Simulation summary

| Compound | Symmetry | System | Method | Remark | Result |
|---|---|---|---|---|---|
| ordered CdMnSe0.5Te1.5 | P3m1 | - | r2SCAN+rVV10 | not the ground state | directional harmonic mean hole mass ⟨1/mh*⟩⁻¹ 0.283 m_e; maximum site-projected spin moment 4.567 μ_B |
| Rh6LiSi4 | P-6m2 | - | DFT-r2SCAN | - | ΔEf -0.81 eV per atom |
| CdSnAg2Cl6 | R3 | - | DFT-r2SCAN | without LO-TO splitting | highest Γ-point phonon frequency 244 cm^-1 |
| BaCuAlSi2 | I-4m2 | -0.8% uniaxial strain along [001] | DFT (LDA) | - | lowest optical phonon frequency at Γ (imaginary shown as negative) 38.17 cm^-1 |
| Ag2HgGeTe4 | I-42m | +1.5% biaxial strain in the (100) plane, other dimensions held | DFT-PBEsol | without LO-TO splitting | highest Γ-point phonon frequency 207 cm^-1 |
| Sc2InAlN4 | P3m1 | - | DFT-HSE06 | - | calculated smallest direct gap 2.893 eV |
| ZnRuAs | P4/nmm | - | HSEsol | - | calculated energy band gap 0.00 eV |
| NiRuV | P-6m2 | - | HISS | - | elastic stiffness constant C13 157.3 GPa; elastic stiffness constant C33 583.6 GPa; elastic stiffness constant C44 45.16 GPa; Hill-averaged Poisson ratio 0.345; longitudinal sound speed in the polycrystalline material 6.476 km s⁻¹; speed of sound (shear waves, polycrystal) 3.147 km s⁻¹ |
| Zr3Ti3Ge2As | P-62m | +1% biaxial strain in the (0001) plane | DFT-r2SCAN | without LO-TO splitting | highest Γ-point phonon frequency 307 cm^-1 |
| MoPt8 | I4/mmm | - | EAM (force field) | - | bulk modulus 261 GPa |
| Sn2Ni2BaO7 | I4/mmm | - | AM05 | not the ground state | electronic density of states near the Fermi level (within about 0.4 eV) 0.269 states/eV per atom; spin polarization around the Fermi energy -23.40 %; maximum site-projected spin moment 1.445 μ_B |
| Ga3Al2N4Sb | Cm | - | DFT (LDA) | - | electronic density of states near the Fermi level (within about 0.2 eV) 0.159 states/eV per atom |
| CdZn2PbSe2Te2 | Cm | - | DFT-PBEsol | - | total (electronic + ionic) dielectric constant 27.3 |
| Ga2AgSbTe2 | I-4m2 | lattice fixed to that of AgGa2AsTe2 | SevenNet-0 (machine-learned potential) | - | lowest optical phonon frequency at Γ (imaginary shown as negative) 19.37 cm^-1 |
| Al3AgTi2 | Cmmm | -0.75% (010) biaxial strain | TPSS | - | calculated energy band gap 0.00 eV |
| FeTi4 | I4/m | - | DFT-r2SCAN | - | electronic density of states near the Fermi level (within about 0.2 eV) 1.212 states/eV per atom |